CrVHf4N4 (#8) by DFT (r2SCAN) => volume 12.3 Å³/atom